First-principles data

## InGaZnO4 (R3m) with Re on 11.1% of the In sites (1.4×10²¹ cm⁻³), crystal with Ga and Zn in separate layers, periodic array of neutral dopants, at the undoped r2SCAN lattice, no spin-orbit coupling
TASK on r2SCAN geometries results
remark: the same calculation in HSE06 missed its lab check
Fermi energy EF above the valence-band maximum (VBM): 3.846 eV
doping-induced increase in optical bandgap: 1.191 eV
optical m* for n-type carriers: 0.532 m0
unscreened plasma frequency: 1.88 eV

## bare NiSi(010), in the setting Pnma, whose b is the shortest axis, surface Si atom (bonded to 4 Ni and Si, and to C and Ni of the adsorbate; level with the adsorbate-free surface's top heavy atom) beside intact adsorbed Ni(CO)4, coverage 0.89 per nm²
r2SCAN ΔSCF on r2SCAN+rVV10 geometries results
remark: its lab check passed, but had no case like this; the thin slab distorts; the surface is metastable, as it has a lower form; partly dissociated, with a bond stretched by over 18%; at best metastable, as a reacted form is lower
Si 2p3/2 core-level binding energy relative to EF (calibrated against one experimental peak): 99.77 eV
ΔBE(Si 2p3/2) vs. the substrate peak: 0.21 eV
initial-state contribution to the Si 2p3/2 core-level shift relative to the substrate peak: 0.22 eV
Si 2p3/2 XPS shift due to final-state effects, measured from the substrate's own peak: -0.01 eV

## O in-diffusion at C49-TiSi2(021) with Si termination, axes a < c < b, the most weakly bound atom of an adsorbed layer of 9.8 O atoms/nm² (8 per cell), with the others left on the surface, from its most stable site on the surface to that up to 2.37 Å deep
r2SCAN+rVV10 on rescaled rev-vdW-DF2 geometries results
remark: not checked against measurements; the real surface would probably be partly covered by its own adatoms; the layer reconstructs the surface, and other reconstructions may be lower; the highest saddle may be that of a move along the surface; not the effective barrier, as the route passes a lower minimum that would trap the atom
ETS − EIS without zero-point energy: 0.94 eV

## first transition state in the aqueous cleavage of the Ge-Ge bond of Ge(OH)3-GeH3 (a cluster model of germanium) by NH2O⁻, 3 further explicit waters, etchant at 1 mol/L, associative path; at this point: Ge-O forms
B3LYP-D4/C-PCM results
length of the Ge–Ge bond to the leaving group: 2.431 Å
imaginary-mode frequency νi (magnitude): 58 1/cm
interatomic distance r(Ge-O) for the developing bond: 2.820 Å
angle between the forming bond and the leaving-group bond: 79 deg

## a-InZnO (In:Zn = 5:1), O atom (bonded to 4 In at 2.18 to 2.28 Å) (the lower in coupling of 2 such), sample 6, generated by quenching, no defect introduced
r2SCAN with semicore states results
remark: such values missed their lab check; a learned potential made the glass
¹⁷O quadrupolar coupling constant C_Q: -2.82 MHz

## amorphous In-Ga-Zn oxide (In:Ga:Zn = 1:3:2), Ga atom (with a share of the trapped electrons; neighbours O at 1.84, 1.85 and 1.90 Å; nearest metal Ga at 2.66 Å; 1.54 Å from the defect) at an O vacancy (charge 0; the missing O was bonded to 2 Ga and 1 Zn; nearest metals Ga at 1.5 Å, Ga at 1.6 Å, Zn at 1.9 Å, Ga at 3.5 Å and Zn at 3.5 Å)
r2SCAN ΔSCF results
remark: not checked against measurements; a learned potential made the glass
Ga 2p chemical shift in binding energy, referenced to the average of all Ga sites in the defect-free film: -0.10 eV

## wurtzite ZnO (P63mc), Al on Zn's site next to Li on Zn's site, charge 0, Cs symmetry, local vibrational mode: the 9th highest of 10, in a phonon gap
r2SCAN results
remark: its lab check passed, but had no case like this
mode frequency (harmonic): 312 1/cm

## the gas-phase ligand exchange HfH3F + SiH4 → HfH4 + SiH3F
transition-state theory with Eckart tunneling on CCSD(T)//ωB97X-D3(BJ) results
remark: not checked against measurements; its basis overbinds saddles with such heavy atoms, so the barrier is probably too low
log10 k_HPL at 100 °C (k in cm³/molecule/s): -28.0
log10 k_HPL at 200 °C (k in cm³/molecule/s): -24.4
log10 k_HPL at 300 °C (k in cm³/molecule/s): -22.2
log10 k_HPL at 400 °C (k in cm³/molecule/s): -20.6

## HCOOH* dissociation to HCOO* + H* on CH2CHCH2/Mo(110) with 2.7 CH2CHCH2 species/nm², slab area 1.12 × 10⁻¹⁴ cm² per cell
harmonic transition-state theory on optB88-vdW//rev-vdW-DF2 results
remark: the same calculation in rev-vdW-DF2 missed its lab check on clean surfaces' barriers; further bonds break past the saddle
log10 of the forward rate constant in s⁻¹ at 200 °C: 9.9
log10 of the forward rate constant in s⁻¹ at 300 °C: 10.5
log10 of the site-normalized backward rate constant in s⁻¹ at unit coverages, 300 °C: -1.2

## aqueous cleavage of the B-O bond of B(OH)F-OSi(OH)3 (a cluster model of borosilicate glass) by HF with HCl, 3 extra explicit H2O, [preassociated etchant] = 1 M, associative mechanism
ωB97M-V/SMD//B3LYP-D4 results
remark: this method missed its lab check; rough, as its top isn't a saddle
overall free-energy barrier ΔG‡ (25 °C, largest climb from the reactants or any earlier minimum, even an off-pathway one): 35.4 kJ/mol
log10 of the Eyring rate constant per bond (s⁻¹) at 25 °C and 1 M preassociated etchant: 6.6

## reaction TiCpCl3* → TiCl3* + (Cp)* on Al-terminated Al3Ti(110) precovered with 5.0 C2H5 per nm², slab area 1.4 × 10⁻¹⁴ cm² per cell
harmonic transition-state theory on RPBE//rev-vdW-DF2 results
remark: the program warned about an electronic state; the layer rearranges into a higher form than its reference, and a lower one may exist; a lower path, on which other bonds change too, may exist; may be too fast, as any rise to the separated fragments isn't counted
common logarithm of the reaction probability per surface collision from the gas phase at 300 °C, layer blocking not included: -48.6

## the aqueous cleavage of the Si-H bond of SiH2(GeH3)-H (a cluster model of SiGe) by HF2⁻ with NH4⁺, 3 further explicit waters, etchant at 1 mol/L, its parts already together, associative path
ωB97M-V/C-PCM//B3LYP-D4 results
remark: this method missed its lab check; the change with temperature is unreliable
log10 of the Eyring rate constant per bond (s⁻¹) at 80 °C and 1 M preassociated etchant: -0.3

## amorphous In-Zn oxide (In:Zn = 1:3), Zn atom (neighbours O at 1.86, 1.87 and 1.94 Å; nearest metal Zn at 3.03 Å; 2.13 Å from the defect) at an O vacancy (charge +2; the missing O was bonded to 1 In and 3 Zn; nearest metals Zn at 2.1 Å, Zn at 2.1 Å, In at 2.5 Å, Zn at 2.8 Å and In at 3.3 Å)
r2SCAN ΔSCF results
remark: not checked against measurements; a learned potential made the glass; without the cell's charged background, about 0.2 eV higher per unit of positive charge
Zn 2p chemical shift in binding energy, referenced to the average of all Zn sites in the defect-free film: 0.82 eV

## Al2O3 film on the Si(001) substrate, O atom (bonded to 2 Si at 1.65 to 1.67 Å with an angle of 146°; 2.0 Å from the defect's centre; 0.1 Å into the Si from the interface) at a Si dangling bond (backed by two Si and one O) with added F (charge 0; 0.2 Å into the Si from the interface) in a stack
HSE06 ΔSCF results
remark: atoms' shifts narrowly missed their lab check; one small model of the interface; includes this model's interface dipole
O 1s BE shift (reference: mean peak position inside the amorphous Al2O3, defect absent): -0.22 eV

## clean α-Al2O3(0001), surface O atom (bonded to 3 Al, and to S of the adsorbate; level with the adsorbate-free surface's top heavy atom) beside intact adsorbed SF4, 0.73 nm⁻² coverage
PBEsol ΔSCF on r2SCAN+rVV10 geometries results
remark: its lab check passed, but had no case like this; partly dissociated, with a bond stretched by over 18%; at best metastable, as a reacted form is lower
O 1s binding energy (referenced to the vacuum level of the adsorbate-free surface, calibrated to one measured line): 536.61 eV
ΔBE(O 1s) vs. the substrate peak: 1.14 eV

## wurtzite GaN (P63mc), Be on Ga's site next to Ca on Ga's site, net spin 1 μB at charge +1 and 0 μB at charge 0
DD-r2SCAN results
configuration-coordinate difference ΔQ between the q = +1 and q = 0 equilibrium geometries: 1.99 amu^½ Å
largest atomic displacement between the +1 and 0 charge states: 0.17 Å

## osmium (P6_3/mmc), V substituting for Os at the I2 intrinsic stacking fault on (0001)
r2SCAN results
vanadium Bader net charge at the nearest site to the fault plane: 1.26 e
nearest-neighbour distance of V at the site closest to the fault plane: 2.666 Å
Bader charge on V in the bulk-like region far from the fault: 1.26 e
shortest bond length of V in the bulk-like region away from the fault: 2.661 Å
relaxation volume at a bulk-like site far from the fault plane: -0.8 Å3

## hafnon (hafnium(IV) silicate), Nb_Si
DD-RSH-CAM results
nearest-neighbor Nb-O distance (charge state +1): 1.79 Å
Nb off-site displacement, q = +1: 0.00 Å
nearest-neighbor Nb-O distance (charge state 0): 1.86 Å
Nb off-site displacement, q = 0: 0.00 Å
nearest-neighbor Nb-O distance (charge state -1): 1.92 Å
Nb off-site displacement, q = -1: 0.00 Å

## Ga dangling bond (backed by three N) after H addition, near the interface of Si3N4 on the polar faces of Al0.25Ga0.75N, interface 1: metal-face Al0.25Ga0.75N(0001)/Si3N4, 0.6 Å into Al0.25Ga0.75N
r2SCAN results
remark: one site in one model; a lower structure may be missing; not checked against measurements
passivation energy ΔE_pass w.r.t. molecular H2 at EF − E_VBM = Eg/2 in Al0.25Ga0.75N (< 0 if exothermic): -0.47 eV

## 4H-SiC (P63mc), Mn on C's site, 4H polytype, quasi-cubic (k) C site, charge +1, 2 unpaired electrons, Mn relaxed off the site, like an interstitial beside a vacancy
r2SCAN results
interatomic distance between Mn and the 4th nearest of the silicon atoms neighboring it or its starting position: 2.69 Å
radial force constant for the 4th shortest Mn–Si contact (counting Si atoms neighbouring Mn or its unrelaxed site): -0.3 eV/Å²

## hafnium zirconate (Pc), (Ta_Hf + Al_Hf) complex, ordered phase of the alloy, minimum-energy defect configuration at each q
r2SCAN results
remark: not checked against measurements
algebraically smallest eigenvalue of Pij, the elastic dipole tensor, in the 0 charge state (positive if the crystal expands): -13.0 eV
intermediate eigenvalue of the elastic dipole tensor in charge state 0 (positive for lattice expansion): -10.9 eV
largest eigenvalue of the defect force-dipole tensor at charge 0 (positive when the defect expands the lattice): -0.6 eV

## bare Ir(111) surface, ordered monolayer of the thiol C6H5F9S (R-SH → RS* + ½ H2, R = 1H,1H,2H,2H-perfluorohexyl), 2.24 molecules/nm², 1 per cell
optB88-vdW on rev-vdW-DF2 geometries results
remark: not checked against measurements; noisy by about 0.05 eV
WF of the uncoated surface: 5.78 eV

## titanium (P6_3/mmc), S_i diffusion, parallel to the (001) plane, where diffusion is fastest, p(S2) = 1 bar, dilute limit, compound formation neglected
PBEsol + harmonic transition-state theory on rescaled r2SCAN geometries and vibrations results
remark: not checked against measurements; beyond the dilute limit, so only a formal value
base-10 logarithm of the permeability in atoms per meter per second at 100 °C: 41.2
base-10 logarithm of the permeability in atoms per meter per second at 400 °C: 30.7
base-10 logarithm of the permeability in atoms per meter per second at 800 °C: 25.9

## CHC adlayer on the Al-terminated Ni2Al3(10-11) surface, slab area 1.21 × 10⁻¹⁴ cm² per cell
optB88-vdW//rev-vdW-DF2 results
remark: not checked against measurements
average formation energy per adsorbed species at 0.8 per square nanometre, relative to CH4 and H2 in the gas phase: 2.59 eV
average formation energy per adsorbed species at 1.7 per square nanometre, relative to CH4 and H2 in the gas phase: 2.61 eV
average formation energy per adsorbed species at 3.3 per square nanometre, relative to CH4 and H2 in the gas phase: 2.77 eV
average formation energy per adsorbed species at 4.1 per square nanometre, relative to CH4 and H2 in the gas phase: 2.80 eV
average formation energy per adsorbed species at 5.8 per square nanometre, relative to CH4 and H2 in the gas phase: 3.08 eV
average formation energy per adsorbed species at 6.6 per square nanometre, relative to CH4 and H2 in the gas phase: 3.17 eV